r²SCAN predicts that Sc2FeSi2 (C2/m) has a mass density of 4.09 g/cm³ and a D(EF) of 0.67 per eV per atom.
GGA-PBE predicts that orthorhombic Cs2AcBr5 (Cmcm, no. 63) has a mass density of 4.09 g/cm³, a ΔE vs. competing phases of 16 meV atom⁻¹ and a cohesive energy of the solid of 3.48 eV per atom.